First-principles data

Calculations on PdNi6AgIn4 (Pmm2) with PET-OMat-S (machine-learned potential) yield a formation energy of 0.0 eV/atom.
With PBE, we obtain for Rb2LaLuS4 (C2/m, monoclinic) a formation energy of -1.9 eV/atom.
Calculations on ZrCu2Cd (Fm-3m, cubic) with SCAN yield a formation energy of -0.2 eV/atom.
With LDA, we obtain for yttrium orthoaluminate (R-3, rhombohedral) a formation energy of -3.6 eV/atom. Experimentally, YAlO3 (perovskite, Pnma) has a formation enthalpy of -1813.4 kJ/mol, or -3.7589 eV/atom (298 K).
Calculations on NaPb2ReO6 (Fm-3m) with SevenNet-l3i5 (machine-learned potential) yield a formation energy of -1.4 eV/atom.
With optB88-vdW, we obtain for CdSn2ZnO4 (P4mm, tetragonal) (remark: doubtful: it includes the strain energy of another functional's geometry) a formation energy of -1.2 eV/atom.
With revPBE, we obtain for MgCdHg4O6 (P3m1) a formation energy of -0.8 eV/atom.
With PBEsol, we obtain for Ga6NSb5 (Cm, monoclinic) a formation energy of 0.0 eV/atom.